1. ordered Mg₀.₂₅Cd₀.₇₅Se (space group P3m1), point defect Sb_Se (site 1 of 4), 1 in 16: r²SCAN+D4 (remark: doubtful: the moment doesn't fit the electron count, so bands are partly filled on this k-mesh) net spin magnetic moment per cell 0.778 μ_B, largest single-site spin moment (m_max) 0.249 μ_B
2. ordered In₀.₂₅Al₀.₇₅As (space group P4̄m2), point defect Ge_As (site 1 of 5), 3.12% Ge: PBEsol (remark: doubtful) net spin magnetic moment per cell 0.333 μ_B, largest single-site spin moment (m_max) 0.071 μ_B